When a complex of In-site Ga and an In vacancy (GaIn–VIn) in bixbyite diindium trioxide (Ia3̄) (In sites with 6 O ligands, mean bond length 2.19 Å, and 6 O ligands, mean bond length 2.19 Å, net spin moment 2 μB when the charge is +1 and 1 μB when it is 0) is calculated with HISS (remark: the same atoms are lower as another defect; such values missed their lab check), the vertical emission energy if radiative (electron capture at charge +1) is 0.90 eV and the vertical photoionization energy (electron release from charge 0) is 3.38 eV.

When Al-site Co (CoAl) in alpha-aluminum(III) oxide (charge -2, spin 1, about C3 symmetry, nucleus: O with 4 Al at 1.81 to 2.08 Å, 4.23 Å from the atom with the most spin, mean of 3 alike) is calculated with r²SCAN on HSE06 geometries (remark: in a test radical the isotropic part was over 25% off the all-electron value), the isotropic ¹⁷O hyperfine coupling a is -1.11 MHz and the axial ¹⁷O hyperfine coupling b (A∥ = a + 2b) is -0.19 MHz.

When diffusion of the Si vacancy along the coincidence interface of Si-terminated CoSi2(111) with N-terminated WC-type TaN(0001) (7:12 lattice match, 10.9° rotation, strains of -2.2% and -2.2% in TaN) is calculated with RPBE (remark: the same calculation in r2SCAN missed its lab check; an idealized interface; may depend on the cell's width; a lower structure may exist; the clean interface may be only metastable), the segregation energy from the same defect in bulk CoSi2 (negative if bound) is -1.14 eV.

When a three-N-backbonded Ga dangling bond plus NH₂ near the interface between Si₃N₄ and the polar faces of Al₀.₂₅Ga₀.₇₅N (in Al₀.₂₅Ga₀.₇₅N, 0.6 Å from the metal-polar Al₀.₂₅Ga₀.₇₅N(0001)/Si₃N₄ interface (no. 1)) is calculated with HISS (remark: one site in one model; a metastable level in HSE06; a lower structure may be missing; the passivant also bonds to other atoms; the carrier is trapped on other atoms nearby; its depth differs with its charge; the same calculation in HSE06 missed its lab check), the transition level above valence band of Al0.25Ga0.75N (+2/+1) is 1.35 eV and the transition level above valence band of Al0.25Ga0.75N (+2/0) is 1.09 eV.

When Si on Al's site next to a vacancy of N in wurtzite AlN (P63mc) (net spin 1 μB at charge -1 and 0 μB at charge -2, in a metastable form at charge -1) is calculated with HISS (remark: one charge is never the lowest (negative U); such values missed their lab check), the vertical emission energy if radiative (electron capture at charge -1) is 0.49 eV, the vertical photoionization energy (electron release from charge -2) is 2.77 eV, the vertical emission energy if radiative (hole capture at charge -2) is 3.85 eV and the vertical photoionization energy (hole release from charge -1) is 6.13 eV.

When Co on Hf's site in HfZrO4 (Pc) (polar orthorhombic phase, Hf and Zr in alternate (001) planes, charge 0, spin 5/2, about C1 symmetry, nucleus: O with 1 Co at 1.96 Å and 2 Zr at 2.05 to 2.17 Å, 1.96 Å from the atom with the most spin) is calculated with r²SCAN on HSE06 geometries (remark: a lower, rearranged state exists; in a test radical the isotropic part was over 25% off the all-electron value), the isotropic ¹⁷O hyperfine coupling a is -15.8 MHz and the axial ¹⁷O hyperfine coupling b (A∥ = a + 2b) is -4.33 MHz.

We ran r²SCAN+rVV10 on the band of the bend of CH bonded to two C and two Ta (mixed with the C-C stretch of CH bonded to two C and two Ta; the 6th highest in wavenumber of 9 such; 3 modes per cell) at the reacting site after the step RuCp2 → Ru(C5H5)* + C5H5* on bare Ta(110) (1.2 nm² cell) (remark: the product may have lower forms) and found that its share of the named motion in the band is 49 %.

We ran B3LYP-D4/C-PCM on TS-4 in the aqueous H₃PO₄ etching of silicon nitride, modelled as Si-N bond cleavage in the Si(NH₂)₂(OH)-NHSiH₃ cluster (no further explicit waters, etchant at 1 mol/L, associative path; at this point: Si-N breaks) and found that its Si-N distance (bond to the leaving group) is 2.967 Å and its magnitude of the imaginary frequency is 109 cm-1.

When Mg-site Hg (HgMg) in magnesium monoxide (MgO) (total spin moment of 2 μB in the +2 charge state and 1 μB in the +1 charge state) is calculated with r2SCAN meta-GGA (remark: one charge would lose its carrier to a band), the mass-weighted displacement ΔQ between the charge states (+2/+1) is 1.04 amu^½ Å and the largest displacement of an atom between the charge states (+2/+1) is 0.12 Å.

We ran r²SCAN+rVV10 on the band of the antisymmetric N-C stretch of CH3 bonded to N (mixed with the rock of CH3 bonded to N; the lower in wavenumber of 2 such; one mode per cell) at the reacting site after the step Hf(NMe2)4 → Hf(NMe2)3* + NMe2* on Ru(0001) with a (2×2) O adlayer at quarter-monolayer coverage in hcp hollows (lateral cell size 1.0 nm²) (remark: not checked against measurements; the product may have lower forms) and found that its infrared intensity (per cell, field normal to the surface) is 0.2 km/mol.

We ran r²SCAN+rVV10 on the reaction Ga(CH3)3(g) → Ga(CH3)2* + CH3* (dissociative adsorption; Ga(CH3)2 goes to the As atom and CH3 to the Ga atom) at two bonded surface atoms (bare Ga and bare As) on (2×2) reconstruction of clean GaAs(111)A (1.66 nm² slab cell) and found that its Ga-As distance at the transition state (a bond that the reaction forms) is 2.51 Å, its C-Ga distance at the transition state (a bond that the reaction forms) is 2.12 Å, its Ga-C distance at the transition state (a bond that the reaction breaks) is 2.39 Å and its lower bound on the transition state's imaginary frequency is 35 cm-1.

We ran HSE06 ΔSCF on r²SCAN geometries on As on Te's site next to a vacancy of Te in zinc-blende CdTe (F-43m) (charge +1, atom: Cd with 1 As at 2.54 Å and 2 Te at 2.81 Å, 2.5 Å from the defect) (remark: such values missed their lab check, which had only other elements) and found that its core-level Cd 3d binding-energy shift (relative to the perfect crystal) is 0.28 eV.

We ran r²SCAN-D4//ωB97X-D3(BJ) on the exchange reaction SiBr₄(g) + SiH₂I₂(g) → SiBr₃I(g) + SiH₂BrI(g) (remark: not checked against measurements) and found that its reaction enthalpy at 298 K is 2.0 kJ/mol.

We ran harmonic transition-state theory on RPBE//rev-vdW-DF2 on the reaction H2O2* → 2 OH* on Ir(111) precovered with 2.9 PF3 per nm² (1.03 nm² cell) and found that its log10 of the forward rate constant in s⁻¹ (200 °C) is 12.2, its log10 of the forward rate constant in s⁻¹ (300 °C) is 12.4, its log10 of the forward rate constant in s⁻¹ (400 °C) is 12.5 and its log10 of the backward rate constant in s⁻¹ (300 °C, per site at unit coverages) is -2.7.

We ran a mean-field microkinetic model on r²SCAN+rVV10//rev-vdW-DF2 (worse than guessing on published processes) on thermal ALD of RuAl on Al/Ru-terminated RuAl(110) from RuCp2, then Al(CH3)3 (doses: 10 Pa for 2 s then 100 Pa for 10 s, with 5 s purges) (remark: this model missed its lab check; the model has no sink for the precursor's carbon, so any that stays limits growth; the slab's lower magnetic state isn't used; no growth of RuAl, with solid C favoured; that may be false, as this functional puts deposition too far uphill) and found that its net Al growth per cycle (400 °C) is 0.00 atoms/nm² and its net Ru growth per cycle (400 °C) is 0.00 atoms/nm².

When a C atom (bonded to 3 H and S; one of 2 alike) of gaseous dimethyl sulfide (Me2S) (isolated molecule) is calculated with all-electron r²SCAN ΔSCF on r²SCAN+rVV10 geometries, the core-level C 1s binding-energy shift (relative to C bonded to 4 H in gaseous CH4) is 0.38 eV.

When an individual W adatom on the TiN(111) slab whose next-layer N sites are saturated with adsorbed NH is calculated with r²SCAN+rVV10 (remark: an idealized termination), the distance to the nearest H atom (at the easiest hop's saddle) is 1.91 Å, the height above the clean surface's outermost atom (at the easiest hop's saddle) is -0.08 Å, the Bader charge (at the easiest hop's saddle) is 1.19 e and the magnitude of its Hirshfeld spin moment (at the easiest hop's saddle) is 0.00 μB.

When a single Mn adatom at a close-packed step of Au(100) is calculated with DFT (PBEsol), the energy at the step's foot relative to the terrace is -0.255 eV.

When Be-site Ga (GaBe) in bromellite (beryllium monoxide) (charge state -1, free-carrier scattering neglected, defect concentration 1 × 10²⁰ cm⁻³, T = 300 K, RTA) is calculated with r²SCAN + T-matrix and Boltzmann transport (remark: this method missed its lab check on dopants that give free carriers; the defect's scattering is probably a little low), the phonon frequency (below which 50% of the heat is carried) is 10 THz and the phonon mean free path (below which 50% of the heat is carried) is 26 nm.

We ran DD-RSH-CAM on Si-site Rh (RhSi) in hafnium(IV) silicate (HfSiO₄) (I4₁/amd) and found that its zero phonon line (electron capture at charge 0) is 4.80 eV, its relaxation energy (electron capture at charge 0) is 1.08 eV, its mean phonon energy (electron capture at charge 0) is 83 meV, its classical barrier to nonradiative capture (electron capture at charge 0) is 3.19 eV, its emission peak if radiative (electron capture at charge 0) is 3.72 eV and its emission width at 300 K (electron capture at charge 0) is 0.73 eV.

We ran rev-vdW-DF2//r²SCAN+rVV10 on the etch step *PdBr + *Br → PdBr2(g) (the Pd is an adatom, and takes Br from the terrace) on Pd(111) with 3.8 Br per nm² on its terrace (1.05 nm² cell) (remark: not checked against measurements; its electronic state is in doubt; the open-shell product is less sure) and found that its reaction energy (to the separated products) is 3.31 eV, its desorption energy of the gaseous product is 3.65 eV and its desorption energy of the gaseous product (from its lowest adsorbed form found) is 3.72 eV.

We ran a collision-limit estimate on PBE0-D3(BJ) on the gas-phase reaction Li(C5Me5) → Li + C5Me5 (remark: not checked against measurements) and found that its log10 of an upper bound on the high-pressure rate constant in s⁻¹ (200 °C) is -15.0, its log10 of an upper bound on the high-pressure rate constant in s⁻¹ (300 °C) is -9.4 and its log10 of an upper bound on the high-pressure rate constant in s⁻¹ (400 °C) is -5.5.

We ran RPBE on r²SCAN geometries on Re at an Ta site in a-Ni₅₀Ta₅₀ (averaged over the different sites) (remark: not checked against measurements; a learned potential made the glass; only 2 sites gave a value; sites were chosen for an easy hop of the host's atom) and found that its binding energy to a neighbouring Ta vacancy (positive if they attract) is -0.50 eV and its barrier to hop into a neighbouring Ta vacancy is 0.83 eV.

We ran rev-vdW-DF2 on the band of the antisymmetric C-H stretch of CH3 bonded to N (the 3rd highest in wavenumber of 3 such; one mode per cell) at the reacting site after the step Hf-O-H* + SiH(NMe2)3 → Hf-O-SiH(NMe2)2* + HNMe2 (earlier: HfCl4 binds at O-H and loses Cl as HCl, then H2O replaces the grafted group's Cl with OH, releasing HCl (three times)) on α-cristobalite SiO₂(101) with a single-silanol density of 4.9 nm⁻² (lateral cell size 1.6 nm²) (remark: the product may have lower forms) and found that its mean length of the stretching bonds is 1.107 Å.